formula & system & functional & remark & result \\
\hline
amorphous In-Ga-Zn-O (In:Ga:Zn = 4:1:1) & O atom (bonded to 2 In and 1 Ga; 3.84 Å from the defect) at interstitial H (charge -1; as H on metal; nearest metals In at 1.8 Å, In at 2.0 Å, In at 2.9 Å, In at 3.0 Å and Ga at 3.0 Å) & r2SCAN & not checked against measurements; a learned potential made the glass; usually not the lowest form at this charge; without the cell's charged background, about 0.2 eV higher per unit of positive charge; with the core hole its sign may differ & O 1s BE shift (initial state only) vs. mean O BE of the defect-free film -0.29 eV; O 1s binding energy shift in the initial-state approximation, relative to the same atom without the defect -0.04 eV \\
amorphous In-Ga-Zn-O (In:Ga:Zn = 3:1:1) & O atom (bonded to 2 In and 1 Zn; 3.91 Å from the defect) at an O vacancy holding one H (charge +1; as H on metal; the missing O was bonded to 1 In and 3 Zn; nearest metals Zn at 2.0 Å, Zn at 2.1 Å, Zn at 2.4 Å, In at 2.5 Å and In at 3.0 Å) & r2SCAN & not checked against measurements; a learned potential made the glass; without the cell's charged background, about 0.2 eV higher per unit of positive charge; with the core hole its sign may differ & O 1s BE shift (initial state only) vs. mean O BE of the defect-free film -0.06 eV; O 1s binding energy shift in the initial-state approximation, relative to the same atom without the defect 0.06 eV \\
amorphous InGaZnO$_4$ quenched at 3 K/ps & O atom (bonded to 2 In and 1 Ga; 3.92 Å from the defect) at an O vacancy holding two H (charge +2; as one H on metal and a hydroxyl; the missing O was bonded to 3 In and 1 Zn; nearest metals In at 2.1 Å, In at 2.1 Å, In at 2.6 Å, Zn at 2.7 Å and Ga at 3.2 Å) & r2SCAN & not checked against measurements; a learned potential made the glass; without the cell's charged background, about 0.2 eV higher per unit of positive charge; with the core hole its sign may differ & O 1s BE shift (initial state only) vs. mean O BE of the defect-free film 0.09 eV; O 1s binding energy shift in the initial-state approximation, relative to the same atom without the defect 0.24 eV \\
amorphous In-Ga-Zn-O (In:Ga:Zn = 10:1:1) & O atom (neighbours Ga at 1.89 Å (which has 5 O), In at 2.16 Å (6 O), In at 2.26 Å (6 O), In at 2.33 Å (6 O)), defect-free quenched configuration #3 & r2SCAN & not checked against measurements; a learned potential made the glass & O 1s BE shift (initial state only) vs. mean O BE of the defect-free film 0.02 eV \\